First-principles data

| Compound | Space group | System | Theory | Remark | Result |
|---|---|---|---|---|---|
| monoclinic hafnia | P2₁/c | complex of an Al-for-Hf substitution and a Si-for-Hf substitution, charge 0, spin 1/2, about C1 symmetry, nucleus: Hf with 7 O at 2.02 to 2.29 Å, 2.15 Å from the atom with the most spin | r²SCAN on HSE06 geometries | a lower, rearranged state exists | N↑ − N↓ in the atom's Voronoi cell -0.004 electrons |
| ordered Hf₀.₅Zr₀.₅O₂ | Pc | complex of a La-for-Hf substitution and a H interstitial defect, polar orthorhombic phase, Hf and Zr in alternate (001) planes, charge -1, spin 1/2, about C1 symmetry, nucleus: Hf with 7 O at 2.07 to 2.20 Å, 3.39 Å from the atom with the most spin | DD-PBE0 on HSE06 geometries | this charge is never the stable one | N↑ − N↓ in the atom's Voronoi cell 0.044 electrons |
| CH adsorbed on the Rh(100) surface | - | - | rev-vdW-DF2 | this method missed its lab check | E_f (vs. CH₄(g), H₂(g)) 0.31 eV |
| alpha-cristobalite SiO₂ (101) surface carrying 4.9 × 10¹⁴ single silanols/cm² | - | band of the bend of OH bonded to Si (mixed with the Si-O stretch of OH bonded to Si; motion of the slab's own bonds; the 3rd highest in wavenumber of 3 such; one mode per cell) at the reacting site after the step Ta-O-H* + HfCl4 → Ta-O-HfCl3* + HCl (earlier: TaCl5 binds at O-H and loses Cl as HCl, then H2O replaces the grafted group's Cl with OH, releasing HCl (four times)), computational cell 1.6 nm² in area | r²SCAN+rVV10 | not checked against measurements; the product may have lower forms | I_IR per cell (E ⊥ surface) 52 km/mol |
| AlCl₂* + CuCl* → AlCl₃* + Cu* on Al/Cu-terminated θ-CuAl₂(101) | - | - | harmonic transition-state theory on rev-vdW-DF2 | this method missed its lab check on barriers; only an estimate, as no saddle converged | base-10 logarithm of the per-site forward rate constant in s⁻¹ at 200 °C and unit coverages 8.0; base-10 logarithm of the per-site forward rate constant in s⁻¹ at 300 °C and unit coverages 8.8; base-10 logarithm of the per-site forward rate constant in s⁻¹ at 400 °C and unit coverages 9.3; log10 of the reverse rate coefficient in s⁻¹ per surface site at 300 °C, for unit coverages of the reacting species 7.5 |
| gaseous SnBr4 | - | name: tin tetrabromide | G0W0@ωB97X-D3(BJ)//ωB97X-D3(BJ) | not checked against measurements | binding energy of occupied level 2 counted down from the HOMO, degenerate levels counted once 11.4 eV; binding energy of occupied level 3 counted down from the HOMO, degenerate levels counted once 11.7 eV; binding energy of occupied level 4 counted down from the HOMO, degenerate levels counted once 13.3 eV; binding energy of occupied level 5 counted down from the HOMO, degenerate levels counted once 16.9 eV; binding energy of occupied level 6 counted down from the HOMO, degenerate levels counted once 24.5 eV; binding energy of occupied level 7 counted down from the HOMO, degenerate levels counted once 25.2 eV |
| bare rutile TiO2(110) | - | ordered monolayer of the sulfonic acid C8H18O3S (R-SO3H → RSO3* + H*, R = octyl, H* on a surface anion), 5.23 molecules per nm², 2 per cell | rev-vdW-DF2 | sensitive to the slab's thickness; not every molecule is bonded to the surface; protons moved, so the layer isn't quite the equation's product | tail gauche bond count 0 per cell; mean number of surface anchoring bonds 1 per molecule; average O(molecule)–Ti(surface) bond distance 2.08 Å |
| TiN(111), with a full layer of NH in the places of the next N | - | O atom (bonded to Ru, and to Ti of the surface; one of 2 alike) of intact adsorbed RuO4, coverage 1.08 per nm² | r²SCAN ΔSCF on r²SCAN+rVV10 geometries | its lab check passed, but had no case like this; an idealized termination; a bond of the surface opens | O 1s core-level binding energy relative to E_F (calibrated against one experimental peak) 529.60 eV |